When Hf2TiN2 (R-3m) is calculated with r2SCAN, the magnetic moment is 0.00 μB per atom.
We ran PET-MAD, on structures that it relaxed and DFT didn't on the (100) face of inverse perovskite Ti$_3$AlN (remark: on the TiAl side of (100), O next to Ti, H to Al and Ti) and found that its energy of H2O's fragments side by side by a learned potential, which relaxed the structures is -1.47 eV.
We ran r2SCAN on CaNiGa$_6$ (P4/mmm) and found that its volume is 17.6 Å³ per atom.
We ran r²SCANh on BaMg$_8$Zn$_{15}$S$_{24}$ (P1) and found that its calculated band gap with spin-orbit coupling is 3.74 eV, its density is 3.39 g/cm³ and its energy above competing phases is 55 meV/atom.